Computed values

compound & space group & system & theory & remark & defect formation energy [eV] \\
\hline
tetragonal ordered Ba$_{0.5}$Sr$_{0.5}$Zn & P4/mmm, no. 123 & neutral H interstitial defect, 32-site supercell, all Δμ = 0 relative to the elemental phases & r2SCAN+D4+SOC & - & -0.51 \\
InSbCl6 & P312 & neutral Cl vacancy, 24-atom cell, from the pure elements & PBEsol+D3(BJ) & doubtful: it includes the strain energy of another functional's geometry & 2.77 \\
tetragonal F5 K2 Na1 O1 Ti1 & I4mm, no. 107 & neutral Na on the K site, 30-site supercell, all Δμ = 0 relative to the elemental phases & MACE-MPA-0 (machine-learned potential) & - & 0.68 \\
trigonal Na2 O2 Sr1 & P$\bar{3}$m1, no. 164 & neutral vacancy on the Sr sublattice, 45-site supercell, all Δμ = 0 relative to the elemental phases & r2SCAN & - & 8.11 \\
monoclinic C3 Ge6 Si5 & Cm, no. 8 & neutral C on the Ge site (site 3 of 6), 28-site supercell, all Δμ = 0 relative to the elemental phases & SOGGA11 & doubtful: it includes the strain energy of another functional's geometry & 1.49 \\
hexagonal C3 Si1 Zr4 & P6$_3$/mmc, no. 194 & neutral H interstitial defect, 64-site supercell, all Δμ = 0 relative to the elemental phases & r2SCAN & - & 0.21 \\
orthorhombic Cu1 Hf1 In1 Se3 & Cmcm, no. 63 & neutral In on the Cu site, 36-site supercell, all Δμ = 0 relative to the elemental phases & SevenNet-0 (machine-learned potential) & - & 0.48 \\
WCu4 & Pm & neutral Cu vacancy (next to 8 Cu and 2 W), 30-atom cell, Cu-rich & r2SCAN+D3(BJ)-ATM & doubtful: it includes the strain energy of another functional's geometry & 0.63 \\
monoclinic Ge7 Si5 & Pm, no. 6 & neutral vacancy on the Si sublattice (site 2 of 5), supercell of 24 atoms, under silicon-rich conditions & PBEsol & - & 2.69 \\
monoclinic As2 Nb5 P4 Ta1 & Cm, no. 8 & neutral Ta on the Nb site (site 4 of 5), 36-site supercell, all Δμ = 0 relative to the elemental phases & r2SCAN+SOC & doubtful: it includes the strain energy of another functional's geometry & 0.23 \\
rhombohedral Sc1 Se8 Zr4 & R$\bar{3}$m, no. 166 & neutral Ar interstitial defect, 26-site supercell, all Δμ = 0 relative to the elemental phases & r2SCAN & - & 2.67 \\
Sn4Ge4SSe7 & Pm & neutral Ge vacancy (site 3 of 3), 32-atom cell, from the pure elements & r2SCAN+rVV10 & - & 1.30 \\
triclinic Al1 Ga6 In1 P8 & P1, no. 1 & neutral vacancy on the Ga sublattice (site 2 of 6), 32-site supercell, all Δμ = 0 relative to the elemental phases & PET-OMat-S+D3(BJ) (machine-learned potential) & - & 2.72 \\
monoclinic Mg1 Sc5 Se6 & C2/m, no. 12 & neutral Se self-interstitial, 36-site supercell, all Δμ = 0 relative to the elemental phases & optPBE-vdW & doubtful: it includes the strain energy of another functional's geometry & 2.48 \\
tetragonal C4 Mo1 Nb2 Ti1 & I$\bar{4}$m2, no. 119 & neutral Ti on the Nb site (site 2 of 2), 32-site supercell, all Δμ = 0 relative to the elemental phases & HSE06 & doubtful: it includes the strain energy of another functional's geometry & -0.86 \\
tetragonal As1 Mn1 Rb1 & P4/nmm, no. 129 & neutral vacancy on the As sublattice, 24-site supercell, all Δμ = 0 relative to the elemental phases & r2SCAN & doubtful: it includes the strain energy of another functional's geometry & 2.75 \\
Hf4Nb2Al3C3 & C2/c & neutral C interstitial, 24-atom cell, from the pure elements & optB88-vdW & doubtful: it includes the strain energy of another functional's geometry & 0.92 \\
hexagonal C1 F1 K1 Mn1 O3 & P$\bar{6}$c2, no. 188 & neutral vacancy on the K sublattice, 42-site supercell, all Δμ = 0 relative to the elemental phases & TM & not the ground state; doubtful: it includes the strain energy of another functional's geometry & 3.06 \\
trigonal Al3 Cu2 Pt1 Zr3 & P31m, no. 157 & neutral vacancy on the Zr sublattice, 27-site supercell, all Δμ = 0 relative to the elemental phases & PET-OMAD-S (machine-learned potential) & - & 3.22 \\
orthorhombic In3 N7 Sc4 & Imm2, no. 44 & neutral vacancy on the N sublattice (site 1 of 7), 28-site supercell, all Δμ = 0 relative to the elemental phases & LDA & doubtful: it includes the strain energy of another functional's geometry & 2.85 \\
monoclinic As3 In5 S3 & Pm, no. 6 & neutral vacancy on the As sublattice (site 2 of 2), 33-site supercell, all Δμ = 0 relative to the elemental phases & r2SCAN & - & 2.73 \\
tetragonal Ge2 Mg1 Ru2 & P4/mbm, no. 127 & neutral Ru on the Mg site, 30-site supercell, all Δμ = 0 relative to the elemental phases & HSE06 & doubtful: it includes the strain energy of another functional's geometry & 0.44 \\
InGa3Te3S & P3m1 & neutral Te interstitial, 32-atom cell, from the pure elements & r2SCAN+D3(BJ) & - & 1.99 \\
cubic Au1 Ga1 Zr6 & Pm$\bar{3}$, no. 200 & neutral Zr on the Au site, 32-site supercell, all Δμ = 0 relative to the elemental phases & PBEsol & - & 2.75 \\
orthorhombic In1 S3 Y1 Zn1 & Cmcm, no. 63 & neutral Zn on the In site, 36-site supercell, all Δμ = 0 relative to the elemental phases & HSE06 & doubtful: the cell's symmetry or starting geometry may have kept it from a lower structure & 1.48 \\
tetragonal In3 Mo1 Pt12 & P4/mmm, no. 123 & neutral vacancy on the Pt sublattice (site 2 of 5), 32-site supercell, all Δμ = 0 relative to the elemental phases & PBEsol & - & 1.46 \\
monoclinic Nb1 S3 Se5 W3 & Pm, no. 6 & neutral vacancy on the S sublattice (site 3 of 3), 24-site supercell, all Δμ = 0 relative to the elemental phases & r2SCAN+rVV10 & - & 3.87 \\
triclinic Al1 In4 P2 Sb3 & P1, no. 1 & neutral vacancy on the Sb sublattice (site 3 of 3), 30-site supercell, all Δμ = 0 relative to the elemental phases & r2SCAN+SOC & doubtful: it includes the strain energy of another functional's geometry & 2.46 \\
monoclinic Cu2 Ni1 O4 Sn1 & P2/m, no. 10 & neutral O self-interstitial, 32-site supercell, all Δμ = 0 relative to the elemental phases & r2SCAN & - & -0.55 \\
monoclinic ordered In$_{0.6}$Al$_{0.4}$Sb & Cm, no. 8 & neutral vacancy on the Sb sublattice (site 2 of 5), 30-site supercell, all Δμ = 0 relative to the elemental phases & PET-MAD-S 1.6 (machine-learned potential) & - & 2.65 \\
orthorhombic As3 Ga2 In1 & Pmm2, no. 25 & neutral vacancy on the Ga sublattice (site 3 of 3), 24-site supercell, all Δμ = 0 relative to the elemental phases & MS0 & doubtful: it includes the strain energy of another functional's geometry & 3.30 \\
cubic Ga1 Mn2 Ta1 & Fm$\bar{3}$m, no. 225 & neutral vacancy on the Mn sublattice, 32-site supercell, all Δμ = 0 relative to the elemental phases & PBEsol & - & 1.24 \\